B1 GeC | PET-MAD-S 1.6 (machine-learned potential) | total energy with respect to the R3m structure 917.3 meV per atom
SnSeTe [P-3m1], under biaxial strain of -3% in the (0001) plane | LDA (remark: doubtful: it relaxed to a cell whose proportions differ from the given one's by over 8%; without LO-TO splitting) | highest optical phonon frequency at Γ 233 1/cm